DFT results

Crystal  Symmetry  Case  Theory  Remark  Result
Sc1 Zr8  P6/mmm  (10-10) surface plane, 22.3 Å slab  HSE12  doubtful: it includes the strain energy of another functional's geometry  surface energy per unit area 2.17 J/m2
Bi2 Sc3 Se1  C2/m  -  r2SCAN  -  length of lattice vector a 7.141 Å; lattice parameter b 12.34 Å; c 7.168 Å
Si1 Te1  C2  -  HSE06+D3  -  average spacing between adjacent layers 6.997 Å
La1 Mg2 Sn2 Zn2  R-3m  (11-20) surface plane, 11.7 Å slab  HSE06  doubtful: it includes the strain energy of another functional's geometry  surface energy per unit area 0.63 J/m2
Al1 Au6 Pd2  C2/m  (110) surface plane, 11.6 Å slab  PBEsol  -  workfunction 4.93 eV
C5 Nb1 Ta2 V2  I4/mmm  (110) surface plane, 4.3 Å slab  r²SCAN+SOC  -  workfunction 3.46 eV
Si2 Ta2 Ti1  P4/mbm  Al substitutional on Si (Al_Si), 1/12 substitution  PBEsol  -  average DOS within approximately ±0.4 eV of the Fermi level 0.326 states/eV per atom
Cd3 Mg2 S4 Te1  R3m  neutral vacancy on the Mg sublattice (V_Mg) (next to 1 S and 3 Te), 40-atom supercell, referenced to the pure elements  HSE06  doubtful  formation energy E_f 4.08 eV
As1 Ca1 H1 Mn1  P4/nmm  (100) surface plane, 5.7 Å slab  HSE06  doubtful: it includes the strain energy of another functional's geometry  surface energy per unit area 0.94 J/m2
O1 Sc3 Zr1  Cm  -  optPBE-vdW  -  cell volume per atom 19.2 Å³ per atom
Al1 As1 In1 P1  Pmn21  (100) surface plane, 10.2 Å slab  r2SCAN  -  average distance from each atom to its closest neighbor 2.414 Å; film thickness t from the outermost nuclear positions 8.673 Å; minimum distance between any two atoms 2.307 Å
Hf1 Sb2 Sc1 Ti2  I4mm  (100) surface plane, 7.9 Å slab  HSE06  -  theoretical energy gap 0.00 eV